DFT results

PBEsol on HSE06 geometries run on monoclinic HfO2 (P21/c), Mg on Hf's site next to Ta on Hf's site, charge -2, spin 1/2, about C1 symmetry, nucleus: Hf with 7 O at 2.05 to 2.24 Å, 3.43 Å from the atom with the most spin (remark: hardly checked against measurements for such a metal; the isotropic part lacks core polarization) finished: ¹⁷⁷Hf isotropic hyperfine parameter a_iso = 25.3 MHz, ¹⁷⁷Hf anisotropic hyperfine parameter b (A∥ = a + 2b) = -0.41 MHz
hybrid DFT (HSE06) run on ordered Hf0.5Zr0.5O2 (#7), W replacing Hf next to a missing Zr atom, polar orthorhombic phase, Hf and Zr in alternate (001) planes, charge -1, spin 1/2, about C1 symmetry, nucleus: Hf with 7 O at 2.01 to 2.29 Å, 2.12 Å from the atom with the most spin (remark: this charge is never the stable one; the isotropic part lacks core polarization) finished: ¹⁷⁷Hf isotropic hyperfine parameter a_iso = -22.6 MHz, ¹⁷⁷Hf anisotropic hyperfine parameter b (A∥ = a + 2b) = -0.68 MHz